Computed values

| formula | symmetry | case | method | surface energy per unit area [J m⁻²] |
|---|---|---|---|---|
| Zn2TeSe | Cm, #8 | (010) surface plane, top layer Zn2TeSe, then Zn2TeSe | r²SCAN+rVV10 | 0.5 |
| Ga3Ca5 | I4/mcm, #140 | (110) surface plane, top layer a half-occupied layer of Ca2Ga2, then 2 Ca | r²SCAN | 0.9 |
| C4H4CdN4O6 | P2_1/c, #14 | (100) surface plane, top layer a half-occupied layer of O, then N, O, O, O, H, H, a half-occupied layer of O and H | r²SCAN+rVV10 | 0.2 |
| L12 Ir3Zr | - | (111) surface plane, top layer Ir3Zr, then Ir3Zr | r²SCAN | 2.6 |
| AgTi2 | I4/mmm, #139 | (101) surface plane, top layer a half-occupied layer of Ag, then Ti | r²SCAN | 2.1 |
| Hf2Te | C2/m, #12 | (20-1) surface plane, top layer Te, then Hf and Hf | r²SCAN | 1.1 |
| MAX-phase GaCr2N | - | (0001) surface plane, top layer a half-occupied layer of Ga, then Cr | r²SCAN | 2.1 |
| Cu2(PO4)F | C2/c | (10-1) surface, ending in O over O and Cu | r²SCAN | 0.6 |
| Cr2Cs3Br9 | P6_3/mmc, #194 | (10-11) surface plane, top layer Br, then Cs | r²SCAN+U+rVV10 | 0.2 |
| MoTiC2 | R-3m, #166 | (10-11) surface plane, top layer a half-occupied layer of Ti, then C | r²SCAN | 2.6 |
| La3Ni4Si4 | Immm | (100) surface, ending in La3Ni4Si4 over La3Ni4Si4 | r²SCAN | 1.4 |
| Bi2Ca2O2S3 | C2/m, #12 | (001) surface plane, top layer a half-occupied layer of S, then Bi | r²SCAN | 0.4 |
| ScB4 | P4/mbm, #127 | (111) surface plane, top layer a half-occupied layer of Sc, then 2 B | r²SCAN | 1.8 |
| Ta2Nd2O7Cl2 | C2/m, #12 | (100) surface plane, top layer Cl (out of OCl), then Nd, O (out of OCl) and O | r²SCAN | 0.8 |
| SnPtTe | P2_13, #198 | (110) surface plane, top layer a half-occupied layer of Sn, then Pt2SnTe | r²SCAN | 1.0 |
| MoW3 | P2/m, #10 | (011) surface plane, top layer a half-occupied layer of Mo, then W | r²SCAN | 3.6 |